DFT results

compound, space group, method, shear modulus (VRH average) [GPa], Hill Young's modulus EH [GPa]
LaRu6Si4Y, Pmmm, PET-OMat-S (machine-learned potential), 70.35, 185.9